Computed values

crystal & space group & system & functional & remark & surface energy γ [J/m^2] \\
\hline
K2NbO4Rb (100) surface & I-42m, tetragonal & slab thickness = 5.9 Å & SevenNet-l3i5 (machine-learned potential) & - & 0.31 \\
AlGa2Ni4Y (11-20) surface & R-3m, rhombohedral & slab thickness = 6.0 Å & r2SCAN meta-GGA & - & 1.67 \\
Al11Cu (100) surface & C2/m, monoclinic & slab thickness = 21.7 Å & SevenNet-l3i5 (machine-learned potential) & - & 0.59 \\
Al2N4ScY (11-20) surface & R3m, rhombohedral & slab thickness = 7.8 Å & rev-vdW-DF2 & doubtful: it includes the strain energy of another functional's geometry & 2.35 \\
MoTa5 (10-10) surface & P-3m1, trigonal & slab thickness = 12.0 Å & PET-OMat-S (machine-learned potential) & - & 2.67 \\
Nb2Mo2CN3 & P2/m & (110) surface, 12.7 Å film & HSE06 hybrid DFT & doubtful: it includes the strain energy of another functional's geometry & 2.58 \\
AgAlTe2 & Pmn21 & (100) surface, 8.8 Å film & r2SCAN meta-GGA & - & 0.19 \\
AgAuH6Rb2 (100) surface & I4/mmm, tetragonal & slab thickness = 5.8 Å & WC & doubtful: it includes the strain energy of another functional's geometry & 0.17 \\
PtAu & Cmmm & (100) surface, 5.6 Å film & WC & doubtful: it includes the strain energy of another functional's geometry & 2.05 \\
TiGa2F8 & C2/m & (010) surface, 6.9 Å film & r2SCAN meta-GGA & - & 0.27 \\
tetragonal Ni3Ta (100) surface & - & slab thickness = 3.6 Å & EAM (force field) & - & 2.20 \\
ordered Mg0.2Cd0.4Hg0.4Se (100) surface & I-4m2, tetragonal & slab thickness = 4.3 Å & MACE-MPA-0 (machine-learned potential) & - & 0.18 \\